At the r2SCAN level, ordered Hf$_{0.5}$Zr$_{0.5}$Fe (P4/mmm) shows a 5d-projected electron count per Hf site in the occupied bands of 3.1, a band center ε_5d − E$_F$ of occupied Hf states of -2.18 eV, a 4d-projected electron count per Zr site in the occupied bands of 3.2, a band center ε_4d − E$_F$ of occupied Zr states of -2.19 eV, a 3d-projected electron count per Fe site in the occupied bands of 6.9 and a band center ε_3d − E$_F$ of occupied Fe states of -1.51 eV. At the r2SCAN level, BaDy$_2$CuO$_5$ (Pnma) shows an electron effective mass m$_e$* along the b direction of 7.5 mₑ and a m$_e$*[100] of 14 mₑ. At the r2SCAN level, Sc6NiGa5 (Cmmm) shows an electric field gradient V$_{zz}$ at Ni of 2.65 ×10²¹ V/m², an EFG asymmetry (Ni) of 0.39, a magnitude of e²qQ/h at the Ni site of 10.4 MHz and a highest pure quadrupole resonance frequency of nickel of 5.32 MHz. At the HSE06 level, BaLaCuCmO$_5$ (Cmmm) shows a calculated lowest direct bandgap of 3.35 eV. At the r2SCAN+U level, SrFePuO$_5$ (C2/c) shows a hole eff. mass (5° from c) of 2.1 mₑ and an effective hole mass along a direction tilted 5° from the normal to the b–c plane of 4.7 mₑ. At the HSE06 level, Cs$_2$CeSc$_2$S$_6$ (C2/m) shows a calculated bandgap of 2.45 eV. At the r2SCAN level, Cu2PtSe4 (Imma) shows a mean Cu Bader volume of 13.4 Å^3, a mean Pt Bader volume of 17.5 Å^3 and a mean Se Bader volume of 23.8 Å^3. According to r2SCAN, CaCuSn (P$\bar{6}$m2) has an ε$_2$ at 3 eV excluding the intraband (Drude) term of 8.4 and an ε$_2$ at 5 eV excluding the intraband (Drude) term of 6.0. According to r2SCAN+rVV10, CuMnInTe$_3$ (Cm) has a hole effective mass along [010] of 0.29 mₑ, a hole eff. mass (3° from c) of 1.4 mₑ and an effective hole mass along a direction tilted 3° from the normal to the b–c plane of 24 mₑ. At the r2SCAN+rVV10 level, Cs$_3$BP$_2$ (C2/c) shows a hydrostatic pressure coefficient of the energy gap of 32.6 meV/GPa, a calculated bandgap volume deformation potential α$_V$ of -0.57 eV, a calculated slope of the minimum direct gap vs. ln(V/V$_0$) of -0.48 eV and a bulk modulus of 17.6 GPa. At the r2SCAN level, Zr$_3$Zn$_2$Al$_3$ (Cmcm) shows a N(E$_F$) of 0.38 per eV per atom. At the r2SCAN + SOC level, Cs$_3$KPo$_2$O$_6$ (P$\bar{3}$m1) shows a valence-band spin splitting of 0.00 meV, an α (VB spin splitting) of 0.00 eV Å, a conduction-band spin splitting Δ$_c$ of 0.00 meV and a spin-splitting coefficient α$_{CB}$ of 0.00 eV Å. At the r2SCAN+rVV10 level, In2SiF8 (C2/m) shows a mean In Bader volume of 16.0 Å^3, a mean Si Bader volume of 2.3 Å^3 and a mean F Bader volume of 14.7 Å^3. According to r2SCAN+rVV10, TlSb$_3$F$_{18}$ (P$\bar{3}$) has an average net Bader charge per Tl atom of 2.06 e, an average net Bader charge per Sb atom of 3.39 e and an average net Bader charge per F atom of -0.68 e. At the r2SCAN level, HfNiCuAl (P$\bar{6}$m2) shows a 3p-projected electron count per Al site in the occupied bands of 2.6 and a band center ε_3p − E$_F$ of occupied Al states of -3.16 eV. According to r2SCAN+U+rVV10, NiZrBr$_6$ (P$\bar{3}$1m) has a conduction-band effective mass parallel to the ab plane of 43 mₑ and a c-axis electron effective mass of 50 mₑ. At the r2SCAN+rVV10 level, Rb$_2$TmBiS$_4$ (P2/m) shows a ΔH$_f$ of -1.56 eV/atom. According to r2SCAN, HfMn2Ga5 (I4/mmm) has a calculated bandgap of 0.00 eV. According to r2SCAN, Cu$_3$ScTe$_3$ (R$\bar{3}$) has a calculated direct band gap with SOC of 0.55 eV. At the r2SCAN+rVV10 level, CsPuSnI$_6$ (P312) shows a VB1–VB2 splitting in the spin channel of the VBM of 0.09 eV and an absolute energy difference between the majority- and minority-spin VBMs of 0.31 eV. At the r2SCAN+rVV10 shifted to the HSE06 gap level, RbCu$_2$TaSe$_4$ (Ama2) shows a n (E ∥ a, λ = 589 nm) of 2.64, a refractive index along the b axis at 589 nm of 2.63 and a refractive index along the c axis at 589 nm of 2.74. At the r2SCAN level, RbNaYF$_5$ (C2/c) shows a hole effective mass along [010] of 15 mₑ and a hole effective mass at 7° from the a axis of 25 mₑ. At the r2SCAN level, LaAcPa$_2$O$_8$ (I$\bar{4}$m2) shows a convex hull distance ΔE$_{hull}$ of 50 meV per atom, a cohesive energy of 7.49 eV/atom, a ρ of 9.19 g cm⁻³ and a DFT+SOC formation energy of -3.927 eV/atom. At the r2SCAN level, Lu$_6$UO$_{12}$ (R$\bar{3}$) shows a 5f-projected electron count per U site in the occupied bands of 2.4, a uranium 5f band centre (filled states only, valence band top at zero) of -2.24 eV, a 2p-projected electron count per O site in the occupied bands of 4.8 and an oxygen 2p band centre (filled states only, valence band top at zero) of -2.22 eV. At the r2SCAN + SOC level, CaLaAuSe$_3$ (Cmcm) shows a valence-band spin splitting of 0.00 meV, an α (VB spin splitting) of 0.00 eV Å, a conduction-band spin splitting Δ$_c$ of 0.00 meV and a spin-splitting coefficient α$_{CB}$ of 0.00 eV Å. According to r2SCAN, AuIn2PuO8 (C2/m) has an electron effective mass m$_e$* along the b direction of 1.9 mₑ, an effective mass of electrons at an angle of 2° to the normal of the ab plane of 3.2 mₑ and an effective mass of electrons at an angle of 2° to the crystallographic a axis of 13 mₑ. According to r2SCAN, ZrTiNi (P4/nmm) has a Fermi-level DOS projected onto Zr 4d orbitals (per eV per Zr atom) of 0.56, a Fermi-level DOS projected onto Ti 3d orbitals (per eV per Ti atom) of 0.53 and a Fermi-level DOS projected onto Ni 3d orbitals (per eV per Ni atom) of 0.28. According to r2SCAN+rVV10, HgRuBr$_6$ (C2/m) has a convex hull distance ΔE$_{hull}$ of 16 meV per atom, a cohesive energy of 2.44 eV/atom, a ρ of 5.60 g cm⁻³ and a DFT+SOC formation energy of -0.399 eV/atom. According to r2SCAN, MgNi$_2$Al$_2$ (P4/mbm) has a mean Mg Bader volume of 6.0 Å^3, a mean Ni Bader volume of 22.1 Å^3 and a mean Al Bader volume of 8.6 Å^3. At the r2SCAN level, Mg$_2$Mn$_{12}$As$_7$ (Pm) shows a ΔH$_f$ of -0.36 eV/atom. At the r2SCAN level, Cs$_3$Yb(SO$_4$)$_3$ (Cc) shows a convex hull distance ΔE$_{hull}$ of 0.0 meV per atom, a cohesive energy of 4.60 eV/atom, a ρ of 3.97 g cm⁻³ and a DFT+SOC formation energy of -2.129 eV/atom. Measurements on Cs3Yb(SO4)3 (rhombohedral, R3c) find a density of 4.04 g/cm³ (pycnometry). At the r2SCAN level, Sc$_6$Ge$_2$SbSe$_3$ (C2/m) shows a R(450 nm) of 39 %, a R(550 nm) of 39 %, a R(633 nm) of 44 % and a R(650 nm) of 44 %.